DFT results

- ScLaC (Pmmn): HSE06 hybrid DFT density of states N(E) averaged over approximately EF ± 0.4 eV 0.598 states/eV per atom
- InCu₃O₆ (C2/m), substitutional gold on the copper site (AuCu) (4-fold site), 1 in 9: r2SCAN meta-GGA density of states N(E) averaged over approximately EF ± 0.4 eV 0.188 states/eV per atom, degree of spin polarisation around EF -18.90 %, highest spin magnetic moment among all atomic sites 0.971 μB
- Hf2CoNiSi2 (R3m), neutral Ni-on-Si antisite (next to 3 Co and 1 Ni), 24-atom cell: r2SCAN meta-GGA density of states N(E) averaged over approximately EF ± 0.4 eV 0.568 states/eV per atom, degree of spin polarisation around EF -13.74 %, total magnetization of the cell 2.545 μB, highest spin magnetic moment among all atomic sites 0.875 μB
- CuGe2P3 (Imm2): BEEF-vdW density of states N(E) averaged over approximately EF ± 0.4 eV 0.092 states/eV per atom
- WAl4 (Cm): BEEF-vdW density of states N(E) averaged over approximately EF ± 0.4 eV 0.338 states/eV per atom
- Cu₄HfMg (F4̄3m): MS-B86bl density of states N(E) averaged over approximately EF ± 0.4 eV 0.400 states/eV per atom
- Y12Ni6Sn (Im-3): HISS density of states N(E) averaged over approximately EF ± 0.4 eV 0.631 states/eV per atom
- Fe₆SiGe₂ (P31m): HSE06 hybrid DFT density of states N(E) averaged over approximately EF ± 0.4 eV 0.408 states/eV per atom, degree of spin polarisation around EF -37.53 %, highest spin magnetic moment among all atomic sites 2.953 μB
- Co₂Ir₃Ru (P1̄): vdW-DF-cx (remark: not the ground state) density of states N(E) averaged over approximately EF ± 0.4 eV 1.280 states/eV per atom, degree of spin polarisation around EF -1.17 %, highest spin magnetic moment among all atomic sites 0.850 μB
- Mo2Rh5Co (Amm2), neutral O interstitial, 32-atom cell: r2SCAN meta-GGA density of states N(E) averaged over approximately EF ± 0.4 eV 0.678 states/eV per atom, degree of spin polarisation around EF 1.58 %, total magnetization of the cell 7.32 μB, highest spin magnetic moment among all atomic sites 1.759 μB
- NbVSb4 (Cm), Hf substituting for Nb, 1 in 6: r2SCAN meta-GGA density of states N(E) averaged over approximately EF ± 0.4 eV 0.342 states/eV per atom
- TiAl3-type InPd₃ (I4/mmm), substitutional lead on the palladium site (PbPd) (site 2 of 2), 1 in 24: DFT (PBEsol) density of states N(E) averaged over approximately EF ± 0.4 eV 0.477 states/eV per atom